Simulation summary

Task: estimate the r2SCAN meta-GGA result for ScNiRhGe3 in I4/mmm, #139.
Answer: states at the Fermi level 0.37 per eV per atom

Task: estimate the r2SCAN meta-GGA result for Zr9Ta4Pt in P63/mmc.
Answer: states at the Fermi level 1.13 per eV per atom

Q: What does r2SCAN meta-GGA give for LaY2Pd in P4/mmm, #123?
A: The states at the Fermi level is 0.59 per eV per atom.

Task: estimate the r2SCAN meta-GGA result for Y2PdZn2 in C2/m, #12.
Answer: states at the Fermi level 0.62 per eV per atom

Task: estimate the r2SCAN meta-GGA result for Rh3Zn2Ga in P-3m1, #164.
Answer: states at the Fermi level 0.33 per eV per atom

Q: What does r2SCAN meta-GGA give for Pd5Pt2Au5 in C2/m, #12?
A: The states at the Fermi level is 0.76 per eV per atom.

Task: estimate the r²SCAN+U+rVV10 result for Ag2NiBr6 in P21/c.
Answer: states at the Fermi level 0.38 per eV per atom

Q: What does r2SCAN meta-GGA give for CeCd3 in Fm-3m?
A: The states at the Fermi level is 0.47 per eV per atom.

Task: estimate the r2SCAN meta-GGA result for LaZrS3 in Pnma, #62.
Answer: states at the Fermi level 0.30 per eV per atom

Task: estimate the r2SCAN meta-GGA result for Mn2Al in Cmcm, #63.
Answer: states at the Fermi level 0.68 per eV per atom

Task: estimate the r2SCAN meta-GGA result for La6ZnGe2 in Immm.
Answer: states at the Fermi level 0.84 per eV per atom

Task: estimate the r²SCAN+rVV10 result for Ca6Bi2P in P21/c, #14.
Answer: states at the Fermi level 0.13 per eV per atom

Task: estimate the r2SCAN meta-GGA result for CaPd4Zn2Al in R-3m.
Answer: states at the Fermi level 0.42 per eV per atom

Task: estimate the r2SCAN meta-GGA result for Ca2Au3Sb in Pmm2.
Answer: states at the Fermi level 0.35 per eV per atom

Q: What does r2SCAN meta-GGA give for Ni2SnSb in P-6m2, #187?
A: The states at the Fermi level is 0.49 per eV per atom.

Task: estimate the r2SCAN meta-GGA result for Li3NpTi2Se6 in C2/m, #12.
Answer: states at the Fermi level 0.19 per eV per atom